Computed values

## aqueous [LaF4(H2O)3]⁻, distorted pentagonal bipyramidal, singlet
B3LYP-D4/C-PCM with no outer waters results
internuclear distance between the most positively charged H and the O bonded to it: 0.970 angstrom
E_ZPE: 199.1 kJ/mol
number of atoms directly bonded to the lanthanum atom: 7

## [Ag(C2H2N3)(H2O)](aq), linear, singlet, ligand bound by 1 ring N; ligand, in any protonation state: 1,2,4-triazole
B3LYP-D4/C-PCM with no outer waters results
internuclear distance between the most positively charged H and the O bonded to it: 0.972 angstrom
E_ZPE: 191.7 kJ/mol
number of atoms directly bonded to the silver atom: 2

## aqueous [Cu(NH3)(OH)], linear, singlet
B3LYP-D4/C-PCM with no outer waters results
internuclear distance between the most positively charged H and the O bonded to it: 0.969 angstrom
E_ZPE: 131.5 kJ/mol
number of atoms directly bonded to the copper atom: 2

## [Ti(C5H8NO2)(OH)3(H2O)](aq), distorted octahedral, singlet, ligand bound by 1 amine N and 1 carboxyl O; ligand, in any protonation state: L-prolinate
B3LYP-D4/C-PCM with no outer waters results
internuclear distance between the most positively charged H and the O bonded to it: 0.971 angstrom
E_ZPE: 517.8 kJ/mol
number of atoms directly bonded to the titanium atom: 6

## aqueous [ReO3Cl(H2O)2], distorted octahedral, singlet
B3LYP-D4/C-PCM with no outer waters results
internuclear distance between the most positively charged H and the O bonded to it: 0.973 angstrom
E_ZPE: 160.3 kJ/mol
number of atoms directly bonded to the rhenium atom: 6

## aqueous-phase [CdF(H2O)5]+, six-coordinate octahedral, total spin 0
B3LYP-D4/C-PCM with no outer waters results
internuclear distance between the most positively charged H and the O bonded to it: 0.971 angstrom
E_ZPE: 315.7 kJ/mol
number of atoms directly bonded to the cadmium atom: 6

## aqueous-phase [Ga(C2H8N2)(OH)(H2O)3]2+, octahedral, singlet, ligand bound by 2 amine N; ligand, in any protonation state: ethylenediamine
B3LYP-D4/C-PCM with no outer waters results
internuclear distance between the most positively charged H and the O bonded to it: 0.973 angstrom
E_ZPE: 536.4 kJ/mol
number of atoms directly bonded to the gallium atom: 6

## aqueous [TaO(C2H4NO2)(OH)3]⁻, distorted octahedral, singlet, ligand bound by 1 amine N and 1 carboxyl O; ligand, in any protonation state: glycinate
B3LYP-D4/C-PCM with no outer waters results
internuclear distance between the most positively charged H and the O bonded to it: 0.968 angstrom
E_ZPE: 290.1 kJ/mol
number of atoms directly bonded to the tantalum atom: 6

## aqueous [CoF2(H2O)4], octahedral, quartet
B3LYP-D4/C-PCM with no outer waters results
internuclear distance between the most positively charged H and the O bonded to it: 0.971 angstrom
E_ZPE: 261.0 kJ/mol
number of atoms directly bonded to the cobalt atom: 6

## aqueous [Ru(C3H4N2)2(H2O)4]³⁺, octahedral, doublet, ligand bound by 2 ring N, protonated at ring N ×2; ligand, in any protonation state: pyrazole
B3LYP-D4/C-PCM with no outer waters results
internuclear distance between the most positively charged H and the O bonded to it: 0.974 angstrom
E_ZPE: 663.7 kJ/mol
number of atoms directly bonded to the ruthenium atom: 6

## aqueous-phase [In(C7H5O3)(OH)(H2O)4]+, octahedral, singlet, ligand bound by 1 carboxyl O, protonated at phenolic O; ligand, in any protonation state: salicylate
B3LYP-D4/C-PCM with no outer waters results
internuclear distance between the most positively charged H and the O bonded to it: 0.973 angstrom
E_ZPE: 575.8 kJ/mol
number of atoms directly bonded to the indium atom: 6

## aqueous-phase [Au(C6H5N3)(OH)(H2O)2]2+, square planar, singlet, ligand bound by 1 ring N, protonated at ring N; ligand, in any protonation state: benzotriazole
B3LYP-D4/C-PCM with no outer waters results
internuclear distance between the most positively charged H and the O bonded to it: 0.978 angstrom
E_ZPE: 457.5 kJ/mol
number of atoms directly bonded to the gold atom: 4